DFT results

cubic ordered InSb0.75As0.25 (#221) / DFT-PBEsol (remark: doubtful: the cell and its end members may not have kept one structure) / alloy formation enthalpy from the Fm-3m parent compounds InAs and InSb 30.14 meV/atom